First-principles data

compound	space group	system	method	remark	result
AgCu₆Pt	P4/mmm	-	PBEsol	-	formation enthalpy 0.0 eV atom⁻¹
In3P2As	P-3m1	-0.5% uniaxial strain along [0001]	PBEsol	-	average DOS within approximately ±0.2 eV of the Fermi level 0.470 states/eV per atom; direction-averaged Drude plasma frequency 6.275 eV; ab-plane unscreened plasma frequency 6.258 eV; Drude ħω_p (c-axis component) 6.309 eV; bulk resistivity × MFP, directional mean 10.70 10⁻¹⁶ Ω m²; ρλ figure of merit for basal-plane transport 10.91 10⁻¹⁶ Ω m²
Pt₃Si	Pm3̄m	-	r2SCAN	-	average DOS within approximately ±0.2 eV of the Fermi level 0.348 states/eV per atom; average vF 3.425 10⁵ m/s; direction-averaged Drude plasma frequency 2.851 eV; bulk resistivity × MFP, directional mean 23.29 10⁻¹⁶ Ω m²
KAgAlGaS4	I-4	-	evGW0@r²SCAN	-	calculated energy gap 3.0 eV
TiRh2In	Fm-3m	-	HSE06	without LO-TO splitting	highest phonon wavenumber at q = 0 (without LO–TO splitting) 211 1/cm
CoMn₉Pt₂	P3̄m1	-	HISS	not the ground state	average DOS within approximately ±0.4 eV of the Fermi level 0.266 states/eV per atom; degree of spin polarisation around EF 34.16 %
AgInS₂SeZn	P1	-	SevenNet-0+D3(BJ) (machine-learned potential)	-	bulk elastic modulus 58 GPa
KLuO₂	R3̄m	-	PBEsol	doubtful: the cell is unstable against strain in DFT	elastic stiffness c11 164.4 GPa; elastic stiffness c12 41.81 GPa; elastic stiffness c13 23.45 GPa; elastic stiffness c33 248.7 GPa; elastic stiffness c44 -27.79 GPa
AgAlSe2	P3m1	+0.75% uniaxial strain along [1-100]	r2SCAN	-	lowest optical phonon frequency at Γ (imaginary shown as negative) 41.04 1/cm
Al₃TaTi₂	Pmmm	-	PBEsol	without LO-TO splitting	highest phonon wavenumber at q = 0 (without LO–TO splitting) 325 1/cm
CV₂Zr	Cmcm	with the lattice vectors of NbV₂C	PBEsol	-	electron-phonon mass enhancement parameter λ 0.351; electron mean free path (EMFP) at 300 K 4.644 nm
ClO₂Rb	Cmcm	-1% biaxial strain parallel to (001)	PBEsol	-	calculated energy gap 2.3 eV